Computed values

* the reaction CH2CCH* → CHCCH* + H* on Si-terminated CoSi2(111): RPBE//rev-vdW-DF2 (remark: not checked against measurements) reaction energy (each species adsorbed separately) 0.41 eV
* W (110), bare, reaction Ta(NMe2)5 → Ta(NMe2)4* + NMe2* (Ta(NMe2)5 = pentakis(dimethylamido)tantalum) at a full inhibitor layer of bis(dimethylamino)dimethylsilane (bound by SiMe2(NMe2)2 → SiC4H12N* + C2H6N*; 1.3 per nm²), lateral cell area: 1.48 nm²: r2SCAN+rVV10 (remark: not checked against measurements; a product has no bond to the surface, and might desorb; the inhibitors move aside, over an unknown barrier) reaction energy (from the separated reactants to the adsorbed products) 0.40 eV
* MoO2I2* + Zn* -> MoO2I* + ZnI* on Mo (110): optB88-vdW//rev-vdW-DF2 (remark: this method puts whole depositions too far uphill; a bond is so stretched that an adsorbate may be little more than its pieces) reaction energy (each species adsorbed separately) -0.12 eV
* amorphous SiO2 with 4.1 OH per nm², reaction O-H* + MoOCl4 → O-MoOCl3* + HCl at a full inhibitor layer of acetic acid (bound by AcOH + OH* → C2H3O2* + H2O; 3.4 per nm²), 1.45 nm² cell: optB88-vdW//r2SCAN+rVV10 (remark: not checked against measurements; one patch of a glass that a learned potential made; the separated products may be too high; the slab has a lower form) reaction energy (from the separated reactants to the separated products) 0.43 eV
* the reaction SiHCl2* → SiCl2* + H* on Ir(111): rev-vdW-DF2 (remark: not checked against measurements) reaction energy (each species adsorbed separately) -0.91 eV
* Si3H8(ads) → SiH3SiH2SiH2(ads) + H(ads) on Si-terminated RhSi(011) (MnP type, axes b < a < c): rev-vdW-DF2 (remark: not checked against measurements) reaction energy (each species adsorbed separately) -1.18 eV
* Rh(C2H4)* → Rh* + C2H4* on the Rh(211) surface: rev-vdW-DF2 (remark: this method puts whole depositions too far uphill) reaction energy (each species adsorbed separately) -0.04 eV
* reaction SiI* → I* + Si* on Si-terminated hexagonal MoSi2(10-11): r2SCAN+rVV10//rev-vdW-DF2 (remark: not checked against measurements; the surface itself rearranges) reaction energy (each species adsorbed separately) -0.46 eV
* the reaction CCHCHCC* → CCHCHC* + C* on Ru(10-11): optB88-vdW//rev-vdW-DF2 (remark: not checked against measurements) reaction energy (each species adsorbed separately) -0.95 eV
* otherwise clean Si(001)-2×1, with one C atom in the nearest like top site that isn't bonded to the site, reaction SiH2Cl* → SiH2* + Cl* (decomposition of an adsorbed fragment; the group's Cl moves to a surface Si atom that is three or more bonds from its site, and its Si atom bonds to a surface Si atom that is two bonds from its site) at the two atoms of one dimer (Si-SiH2Cl and Si-Cl), 2.36 nm² cell: r2SCAN+rVV10 (remark: not checked against measurements) reaction energy (to the product, at the best site found) -0.84 eV
* amorphous Si3N4 with 4.3 NH2 and 4.3 NH per nm², reaction Mo(cht)(CO)3 → Mo(cht)(CO)2* + CO (Mo(cht)(CO)3 = tricarbonyl(cycloheptatriene)molybdenum), 1.16 nm² cell: r2SCAN+rVV10 (remark: not checked against measurements; its edge-sharing tetrahedra may be unusually reactive; one patch of a glass that a learned potential made; the slab has a lower form) reaction energy (from the separated reactants to the adsorbed products) 0.01 eV, reaction energy (from the separated reactants to the separated products) 0.19 eV, desorption energy of the gaseous product 0.18 eV
* the reaction cyclo[CH2CH2CH2CH2CH2CH]* → cyclo[CH2CH2CH2CH2CHCH]* + H* on Ru/Si-terminated CsCl-type RuSi(110): r2SCAN+rVV10//rev-vdW-DF2 (remark: not checked against measurements) reaction energy (each species adsorbed separately) 0.06 eV
* silicon-rich a-SiN:H ([H] = 13 at.%, cell composition Si52N56H16), reaction Si-Si + H2O → Si-OH + H-Si of one molecule with one Si-Si bond, at one 2.6 Å bond selected for low transition-state energy, attacked Si coordinated by 2 N and 2 Si, leaving Si by 1 N and 3 Si, its other bonds at 109°, 112° and 126° to the breaking bond: rev-vdW-DF2 on r2SCAN+rVV10 geometries (remark: the same calculation in r2SCAN+rVV10 missed its lab check on reaction energies; the glass is a bond-switching model) reaction energy (from the free gas and the empty glass, negative if favourable) -0.87 eV
* clean (10-10) face of GaN, reaction Zn(C2H5)2(g) → ZnC2H5* + C2H5* (dissociative adsorption; ZnC2H5 goes to the N atom and C2H5 to the Ga atom) at two top atoms that surface each other across a trough (bare Ga and bare N), 1.32 nm² slab cell: r2SCAN+rVV10 (remark: not checked against measurements) reaction energy (from the separated reactants to the product) -2.28 eV
* H/O/TiN(111) with a full O layer on the next-layer N sites and an H:O ratio of 1:3, H sitting on O, reaction Mo(MeCp)(CO)2(NO) → Mo(MeCp)(CO)(NO)* + CO (Mo(MeCp)(CO)2(NO) = dicarbonyl(methylcyclopentadienyl)(nitrosyl)molybdenum), lateral cell area: 0.93 nm²: RPBE//r2SCAN+rVV10 (remark: not checked against measurements) reaction energy (from the separated reactants to the adsorbed products) 2.02 eV, reaction energy (from the separated reactants to the separated products) 1.85 eV, reaction energy (from the separated reactants to the separated products, with the surface annealed) 1.89 eV, desorption energy of the gaseous product -0.17 eV
* reaction Co(EtCp)* → Co* + (EtCp)* on Co(0001): RPBE//rev-vdW-DF2 (remark: this method puts whole depositions too far uphill) reaction energy (each species adsorbed separately) 0.76 eV